Calculated properties

hybrid DFT (HSE06) run on Ca2La3Sb3O14 (space group R-3m) finished: electronic dielectric constant = 3.74, index of refraction = 1.93, linear birefringence = 0.025, sub-bandgap reflectance = 0.101, electronic contribution to the polarizability = 34.8 Å³ per formula unit